Formula, System, Theory, Result
WH3(O)F + AlH3 → WH4(O) + AlH2F (gas-phase ligand exchange), -, ωB97X-D3(BJ), length of the new tungsten–hydrogen bond in the first reaction product 1.78 angstrom; Mayer bond order of the first product's new tungsten–hydrogen bond 0.95; Hirshfeld charge of W in the first product 0.59 e; length of the new aluminum–fluorine bond in the second reaction product 1.66 angstrom; Mayer bond order between the newly bonded Al and F atoms in the second product 1.08; net charge on Al in the second product from Hirshfeld population analysis 0.61 e
the gas-phase ligand exchange WHBr4 + BH3 → WH2Br3 + BH2Br, -, ωB97X-D3(BJ), length of the new tungsten–hydrogen bond in the first reaction product 1.66 angstrom; Mayer bond order of the first product's new tungsten–hydrogen bond 0.92; Hirshfeld charge of W in the first product 0.35 e; length of the new boron–bromine bond in the second reaction product 1.89 angstrom; Mayer bond order between the newly bonded B and Br atoms in the second product 1.34; net charge on B in the second product from Hirshfeld population analysis 0.15 e
transition state of the gas-phase ligand exchange WH2Cp2 + AlI3 → WHCp2I + AlHI2, S = 0 pathway, ωB97X-D3(BJ), breaking W–H bond length 2.42 angstrom; Mayer bond order of the scissile tungsten–hydrogen bond 0.26; breaking Al–I bond length 2.54 angstrom; Mayer bond order of the scissile aluminum–iodine bond 0.86; r(W–I) for the bond being formed 3.35 angstrom; Mayer bond index for the forming W-I bond 0.42
transition state of the gas-phase protolysis WHCp2F + HF → WCp2F2 + H2, S = 0 pathway, ωB97X-D3(BJ), breaking W–H bond length 1.67 angstrom; Mayer bond order of the scissile tungsten–hydrogen bond 0.85; breaking H–F bond length 2.10 angstrom; Mayer bond order of the scissile hydrogen–fluorine bond 0.00; r(W–F) for the bond being formed 2.64 angstrom; Mayer bond index for the forming W-F bond 0.30
transition state of the gas-phase protolysis WH2Cp2 + HBr → WHCp2Br + H2, S = 0 pathway, ωB97X-D3(BJ), breaking W–H bond length 2.37 angstrom; Mayer bond order of the scissile tungsten–hydrogen bond 0.17; breaking H–Br bond length 2.38 angstrom; Mayer bond order of the scissile hydrogen–bromine bond 0.03; r(W–Br) for the bond being formed 3.30 angstrom; Mayer bond index for the forming W-Br bond 0.46